r2SCAN+rVV10 predicts that the reaction HfCp(NMe2)3 → C11H22HfN3* + H* (by C-H scission; HfCp(NMe2)3 = (cyclopentadienyl)tris(dimethylamido)hafnium) at a full inhibitor layer of 3-hexyne (bound by hexyne → C6H9* + ½ H2; 3.4 per nm²), less one molecule per cell, on bare W(110) (1.48 nm² cell) has a Bader charge of the reacting W atom at the transition state of 0.32 e, a Bader charge of the reacting C atom at the transition state of -0.55 e and a Bader charge of the reacting H atom at the transition state of -0.20 e.